{"formula": "Mo(110)-(2×1)-O (θ = 1/2, 3-fold hollow sites)", "case": "Cl atom (bonded to Ti, and to Mo of the surface) of intact adsorbed TiCl4, coverage 0.89 × 10¹⁴ cm⁻²", "xc": "PBEsol ΔSCF on r2SCAN+rVV10 geometries", "remark": "its lab check passed, but had no case like this; partly dissociated, with a bond stretched by over 18%; at best metastable, as a reacted form is lower", "Cl 2p3/2 binding energy (referenced to the Fermi level, calibrated to one measured line) [eV]": 198.87}
{"formula": "Ru(0001), with a full layer of H in fcc hollows", "case": "Cl atom (bonded to Al; one of 3 alike) of intact adsorbed AlCl3, coverage 0.99 per nm²", "xc": "PBEsol ΔSCF on r2SCAN+rVV10 geometries", "remark": "its lab check passed, but had no case like this", "Cl 2p3/2 binding energy (referenced to the Fermi level, calibrated to one measured line) [eV]": 197.92}
{"formula": "surface-hydroxylated (0001) α-Al2O3 (areal density of bridging OH = 15.3 nm⁻²)", "case": "Cl atom (in Cl2Ti; bonded to Ti; one of 2 alike) of the adsorbed product of the step O-H* + O-TiCl3* → (O)2TiCl2* + HCl (earlier: TiCl4 binds at O-H and loses Cl as HCl), coverage 0.73 × 10¹⁴ cm⁻²", "xc": "r2SCAN ΔSCF on r2SCAN+rVV10 geometries", "remark": "its lab check passed, but had no case like this; the product may have lower forms", "EB(Cl 2p3/2) (adsorbate-free surface E_vac = 0, calibrated to one experimental line) [eV]": 202.34}
{"formula": "H-terminated Si(100)-(2×1) (one H per dimer atom)", "case": "Cl atom (in Cl2HSi; bonded to Si; one of 2 alike) of the adsorbed product of the step Si-H* + SiHCl3 → Si-SiHCl2* + HCl, coverage 0.85 × 10¹⁴ cm⁻²", "xc": "HSE06 ΔSCF on r2SCAN+rVV10 geometries", "remark": "its lab check passed, but had no case like this; the product may have lower forms", "EB(Cl 2p3/2) (adsorbate-free surface E_vac = 0, calibrated to one experimental line) [eV]": 204.42}
{"formula": "adsorbate-free Ir(111)", "case": "Cl atom (in CH3Cl2Si; bonded to Si) of reacted SiMeCl3 (split into CH3Cl2Si (on Ir) and Cl (on Ir)), coverage 0.98 × 10¹⁴ cm⁻²", "xc": "PBEsol ΔSCF on r2SCAN+rVV10 geometries", "remark": "its lab check passed, but had no case like this; other products may be lower", "Cl 2p3/2 binding energy (referenced to the Fermi level, calibrated to one measured line) [eV]": 198.71}
{"formula": "clean RuAl(110) slab", "case": "Cl atom (in Cl3MoO; bonded to Mo, and to Ru of the surface) of reacted MoOCl4 (split into Cl3MoO (on Al and Ru) and Cl (on Al and Ru)), coverage 1.00 × 10¹⁴ cm⁻²", "xc": "PBEsol ΔSCF on r2SCAN+rVV10 geometries", "remark": "its lab check passed, but had no case like this; other products may be lower", "Cl 2p3/2 binding energy (referenced to the Fermi level, calibrated to one measured line) [eV]": 198.93}
{"formula": "pristine am-InGaZnO4 surface", "case": "Cl atom (bonded to Ga, and to Zn of the surface) of intact adsorbed GaCl3, coverage 0.86 × 10¹⁴ cm⁻²", "xc": "r2SCAN ΔSCF on r2SCAN+rVV10 geometries", "remark": "its lab check passed, but had no case like this; one small patch, and a learned potential made the glass; partly dissociated, with a bond stretched by over 18%", "EB(Cl 2p3/2) (adsorbate-free surface E_vac = 0, calibrated to one experimental line) [eV]": 204.38}
{"formula": "bare NiSi (010) substrate (Pnma axes, b < a, c)", "case": "Cl atom (bonded to Si, and to Ni of the surface) of intact adsorbed SiMe3Cl, coverage 0.89 × 10¹⁴ cm⁻²", "xc": "r2SCAN ΔSCF on r2SCAN+rVV10 geometries", "remark": "its lab check passed, but had no case like this; the thin slab distorts; the surface is metastable, as it has a lower form; at best metastable, as a reacted form is lower", "Cl 2p3/2 binding energy (referenced to the Fermi level, calibrated to one measured line) [eV]": 199.94}
{"formula": "dehydrated amorphous SiO2 with strained, exposed Si sites and 1.4 free OH/nm²", "case": "Cl atom (bonded to Ta; one of 5 alike) of intact adsorbed TaCl5, coverage 0.69 × 10¹⁴ cm⁻²", "xc": "HSE06 ΔSCF on r2SCAN+rVV10 geometries", "remark": "its lab check passed, but had no case like this; one small patch, and a learned potential made the glass; the surface is metastable, as it has a lower form; at best metastable, as a reacted form is lower; a bond of the surface opens", "EB(Cl 2p3/2) (adsorbate-free surface E_vac = 0, calibrated to one experimental line) [eV]": 203.18}
{"formula": "adsorbate-free Co(0001)", "case": "Cl atom (in Cl4Mo; bonded to Mo, and to 3 Co of the surface) of reacted MoCl5 (split into Cl4Mo (on Co) and Cl (on Co)), coverage 1.19 × 10¹⁴ cm⁻²", "xc": "PBEsol ΔSCF on r2SCAN+rVV10 geometries", "remark": "its lab check passed, but had no case like this; other products may be lower", "Cl 2p3/2 binding energy (referenced to the Fermi level, calibrated to one measured line) [eV]": 199.03}
{"formula": "pristine (001) facet of C54-type TiSi2", "case": "Cl atom (bonded to Ti and Si of the surface) of reacted Si2Cl6 (split into Cl2Si2 (on Si and Ti), 3 × Cl (on Ti) and Cl (on Si and Ti)), coverage 0.64 × 10¹⁴ cm⁻²", "xc": "PBEsol ΔSCF on r2SCAN+rVV10 geometries", "remark": "its lab check passed, but had no case like this; the thin slab distorts; the surface is metastable, as it has a lower form; other products may be lower", "Cl 2p3/2 binding energy (referenced to the Fermi level, calibrated to one measured line) [eV]": 198.41}
{"formula": "adsorbate-free W(110)", "case": "Cl atom (bonded to 3 W of the surface; one of 2 alike) of reacted Cl2 (split into 2 × Cl (on W)), coverage 0.88 × 10¹⁴ cm⁻²", "xc": "PBEsol ΔSCF on r2SCAN+rVV10 geometries", "remark": "its lab check passed, but had no case like this; other products may be lower", "Cl 2p3/2 binding energy (referenced to the Fermi level, calibrated to one measured line) [eV]": 199.70}
{"formula": "hydroxylated (-111) surface of monoclinic HfO2 with 2.3 terminal and 2.3 bridging OH groups per nm²", "case": "Cl atom (in Cl3MoO; bonded to Mo, and to Hf of the surface; Cl-Mo 2.56 Å, Cl-surface Hf 2.62 Å) of the adsorbed product of the step O-H* + MoOCl4 → O-MoOCl3* + HCl, coverage 0.76 × 10¹⁴ cm⁻²", "xc": "HSE06 ΔSCF on r2SCAN+rVV10 geometries", "remark": "its lab check passed, but had no case like this; the product may have lower forms", "EB(Cl 2p3/2) (adsorbate-free surface E_vac = 0, calibrated to one experimental line) [eV]": 203.57}
{"formula": "pristine β-Si3N4(0001)", "case": "Cl atom (in Cl3Hf; bonded to Hf, and to Si of the surface; one of 3 alike) of the adsorbed product of the step HfCl4 → HfCl3* + Cl*, coverage 0.67 × 10¹⁴ cm⁻²", "xc": "HSE06 ΔSCF on r2SCAN+rVV10 geometries", "remark": "its lab check passed, but had no case like this; the surface is metastable, as it has a lower form; the product may have lower forms", "EB(Cl 2p3/2) (adsorbate-free surface E_vac = 0, calibrated to one experimental line) [eV]": 206.02}
{"formula": "bare MgO(100)", "case": "Cl atom (bonded to Mg of the surface; accepting an H bond from O) of reacted HCl (split into Cl (on Mg) and H (on O)), coverage 0.71 per nm²", "xc": "PBEsol ΔSCF on r2SCAN+rVV10 geometries", "remark": "its lab check passed, but had no case like this; other products may be lower", "EB(Cl 2p3/2) (adsorbate-free surface E_vac = 0, calibrated to one experimental line) [eV]": 202.16}
{"formula": "adsorbate-free Cu(111)", "case": "Cl atom (bonded to 3 Cu of the surface) of reacted Al2Cl6 (split into Al2Cl5 (on Cu) and Cl (on Cu)), coverage 1.14 × 10¹⁴ cm⁻²", "xc": "PBEsol ΔSCF on r2SCAN+rVV10 geometries", "remark": "its lab check passed, but had no case like this; other products may be lower", "Cl 2p3/2 binding energy (referenced to the Fermi level, calibrated to one measured line) [eV]": 198.31}